We ran r²SCAN with the gap of HSE06, with independent particles on triclinic LiNb$_2$O$_5$ (space group P1) and found that its highest principal long-wave refractive index is 2.49 and its energy of the single oscillator that stands for its dispersion is 4.7 eV.

When monoclinic lithium metastannate is calculated with r2SCAN meta-GGA, the density is 5.03 g/cm³, the energy above competing phases is -45 meV/atom and the cohesive energy is 4.55 eV/atom. As measured, it has a density of 4.98 g/cm³ (β, single crystal, X-ray density, X-ray diffraction).

When a cubic Au$_3$Cd(221) slab (space group Pm$\bar{3}$m) is calculated with r2SCAN meta-GGA (remark: perhaps lowered by a distortion), the surface energy is 0.84 J/m².

When tetragonal Zn$_3$BeS$_4$ (space group I$\bar{4}$2m) (temperature: 300, grain: 20) is calculated with r2SCAN meta-GGA, the lattice thermal conductivity along c at 300 K by the Boltzmann equation in r2SCAN is 19.57 W/(m K).

We ran r2SCAN meta-GGA on Ga2S3 (space group R-3c) and found that its mean linear thermal expansion at 300 K in the full quasi-harmonic approximation by r2SCAN is 13.0 10⁻⁶/K and its share of the positive part of the expansion at 300 K that modes with a negative Grüneisen parameter cancel, by r2SCAN is 0.00 %.

When orthorhombic Mg$_5$Zn$_6$ (space group Cmmm) is calculated with r2SCAN meta-GGA, the width of the hyperbolic range of photon energy is 0.00 eV, the chroma C* is 2, the lightness L* is 92, the redness a* is -1, the yellowness b* is -2 and the least plasma energy over polarisations is 5.50 eV.

When I-copper tungsten selenide is calculated with AMSET without the carriers' screening of phonons (r²SCAN's bands fitted to HSE06's, with spin-orbit coupling), the share of polar phonons in the pure crystal's scattering of electrons at 600 K is 75 %, the ratio of the best axis's peak power factor with electrons at 600 K by AMSET to the worst axis's at that doping is 1.5, the peak power factor with electrons at 600 K by AMSET along the best axis is 16.4 μW/(cm K²), the conductivity with 10¹⁹ electrons per cm³ at 600 K by AMSET is 9 S/cm and the mobility with 10¹⁹ electrons per cm³ at 600 K by AMSET is 6 cm²/(V s).

When tetragonal SrTe$_3$O$_8$ (space group P4$_2$/m) is calculated with evGW0, the calculated band gap is 4.59 eV.

When rhombohedral tetraaluminium tricarbide is calculated with r2SCAN meta-GGA, the electronic permittivity by r2SCAN is 7.24.

When orthorhombic BaCdS$_2$ (space group Pnma) is calculated with r2SCAN meta-GGA, the lattice thermal conductivity along a at 300 K by the Boltzmann equation in r2SCAN is 0.92 W/(m K), the lattice thermal conductivity along b at 300 K by the Boltzmann equation in r2SCAN is 1.65 W/(m K), the lattice thermal conductivity along c at 300 K by the Boltzmann equation in r2SCAN is 1.02 W/(m K), the free path beyond which half of the heat is carried at 300 K by the Boltzmann equation in r2SCAN is 9.2 nm, the mean lattice thermal conductivity with one isotope of each element at 300 K by the Boltzmann equation in r2SCAN is 1.20 W/(m K) and the share of the heat-carrying phonons' scattering that is by four-phonon collisions at 300 K by the Boltzmann equation in r2SCAN is 9.6 %.

We ran HSE06 hybrid DFT on AlSiTe (space group R-3m) and found that its calculated least direct gap is 1.93 eV.

When rhombohedral BiScTe$_3$ (space group R3m) is calculated with r2SCAN meta-GGA, the electron-phonon coupling λ with 0.05 electrons per atom in r2SCAN is 0.23, the logarithmic mean energy of the phonons that couple with 0.05 electrons per atom in r2SCAN is 9.6 meV, the superconducting temperature by anisotropic theory with 0.05 electrons per atom in r2SCAN is 0.0 K and the superconducting temperature with 0.05 electrons per atom in r2SCAN is 0.0 K.

When orthorhombic RaVSe$_3$ (space group Cmc2$_1$) is calculated with r2SCAN meta-GGA, the volume is 27.4 Å³ per atom.

We ran r2SCAN meta-GGA on orthorhombic MnNi$_4$ (space group Cmmm) and found that its net magnetic moment is 1.26 μB per atom. In experiments on Ni0.8Mn0.2 (alloy), the saturation moment per atom is 0.43 μB (96 K, at elevated temperature, not extrapolated to 0 K, magnetization).

When monoclinic AgBSeS (space group Cc) is calculated with r2SCAN meta-GGA, the formation energy is -0.23 eV per atom.

We ran r2SCAN meta-GGA on monoclinic KLa$_2$NbO$_6$ (space group C2/m) and found that its volume is 15.8 Å³ per atom.

We ran r2SCAN meta-GGA on Fe5Ni4 (space group I4/mmm) and found that its volume is 11.3 Å³ per atom.

We ran AMSET without the carriers' screening of phonons (r²SCAN's bands fitted to HSE06's, with spin-orbit coupling) on tetragonal AgZn$_2$InTe$_4$ (space group I$\bar{4}$) (temperature: 900, bands: hse06, carriers: electrons, doping: 19) and found that its rate at which polar phonons scatter electrons in the pure crystal at 900 K is 67.7 per ps and its Seebeck coefficient with 10¹⁹ electrons per cm³ at 900 K by AMSET is -202 μV/K.

When Rb4In2S5 (space group P-1) is calculated with HSE06, with r²SCAN's spin-orbit correction, the calculated band gap in the photodiode is 3.15 eV.

When monoclinic Cu$_2$HfSe$_3$ (space group C2/m) is calculated with r2SCAN meta-GGA, the lattice thermal conductivity along a at 300 K by the Boltzmann equation in r2SCAN is 1.30 W/(m K), the lattice thermal conductivity along b at 300 K by the Boltzmann equation in r2SCAN is 1.73 W/(m K), the lattice thermal conductivity along c at 300 K by the Boltzmann equation in r2SCAN is 0.92 W/(m K), the free path beyond which half of the heat is carried at 300 K by the Boltzmann equation in r2SCAN is 36.0 nm, the mean lattice thermal conductivity with one isotope of each element at 300 K by the Boltzmann equation in r2SCAN is 1.34 W/(m K) and the share of the heat-carrying phonons' scattering that is by four-phonon collisions at 300 K by the Boltzmann equation in r2SCAN is 20.0 %.

When an orthorhombic Mo$_3$B(041) slab (space group Cmcm) is calculated with r2SCAN meta-GGA, the work function is 4.14 eV.

When the (101) surface of Cu2CdO4 (space group I41/a) is calculated with r²SCAN+U+rVV10 (remark: may be polar), the surface energy is 1.78 J/m².

We ran DFT-LDA on the (212) surface of Ti2NbBi (space group P42/mmc) and found that its work function is 3.98 eV.

We ran r²SCAN+rVV10 on the (201) surface of Hf2ZrN4 (space group Pnma) and found that its ionization potential is 5.18 eV.

When Ag2Ga2TeS3 (space group C2) is calculated with Boltzmann equation in r²SCAN, the share of the lattice thermal conductivity that is tunnelling between modes at 300 K by the Boltzmann equation in r2SCAN is 19.17 %, the ratio of the best direction's lattice thermal conductivity to the worst's at 300 K by the Boltzmann equation in r2SCAN is 1.25, the lattice thermal conductivity in its worst direction at 300 K by the Boltzmann equation in r2SCAN is 0.56 W/(m K), the mean width of the phonons, as a share of their frequency, at 300 K by the Boltzmann equation in r2SCAN is 4.39 % and the mean lattice thermal conductivity at 300 K by the Boltzmann equation in r2SCAN is 0.63 W/(m K).

When chalcopyrite magnesium silicon arsenide (temperature: 300, mass of: As, mass: 31.0) is calculated with Boltzmann equation in r²SCAN, with As's mass set to 31, the mean lattice thermal conductivity at 300 K by the Boltzmann equation in r2SCAN, with one element's mass changed is 22.12 W/(m K), the lattice thermal conductivity in its best direction at 300 K by the Boltzmann equation in r2SCAN, with one element's mass changed is 22.17 W/(m K), the lattice thermal conductivity in its worst direction at 300 K by the Boltzmann equation in r2SCAN, with one element's mass changed is 22.09 W/(m K), the ratio of the best direction's lattice thermal conductivity to the worst's at 300 K by the Boltzmann equation in r2SCAN, with one element's mass changed is 1.00, the mean lattice thermal conductivity with one isotope of each element at 300 K by the Boltzmann equation in r2SCAN, with one element's mass changed is 22.57 W/(m K) and the mean width of the phonons, as a share of their frequency, at 300 K by the Boltzmann equation in r2SCAN, with one element's mass changed is 0.65 %.

We ran r²SCAN+rVV10 on MgMnTe2 (space group P-4m2) and found that its calculated band gap is 2.50 eV.

When a monoclinic AgZnInTe$_3$(112) slab (space group Cm) is calculated with r2SCAN meta-GGA, the surface energy is 0.30 J/m².

We ran r2SCAN meta-GGA on an orthorhombic CdAsP(110) slab (space group Pna2$_1$) and found that its surface energy is 0.49 J/m².

We ran strained cells' levels (r²SCAN, without spin-orbit coupling) on AgZn2GaS4 (space group I-42m) and found that its holes' deformation potential is 1.8 eV.

We ran r2SCAN meta-GGA on tetragonal Sc$_5$MgAl$_4$ (space group P4/mmm) and found that its bulk modulus is 74 GPa.

When trigonal Mn$_2$TiO$_6$ (space group P$\bar{3}$1m) is calculated with HSE06 hybrid DFT (remark: without scattering by spins), the lattice thermal conductivity along a at 300 K by the Boltzmann equation in HSE06 is 10.72 W/(m K), the lattice thermal conductivity along b at 300 K by the Boltzmann equation in HSE06 is 10.72 W/(m K), the lattice thermal conductivity along c at 300 K by the Boltzmann equation in HSE06 is 9.10 W/(m K), the mean lattice thermal conductivity with one isotope of each element at 300 K by the Boltzmann equation in HSE06 is 10.22 W/(m K) and the lattice thermal conductivity in its best direction at 300 K by the Boltzmann equation in HSE06 is 10.72 W/(m K).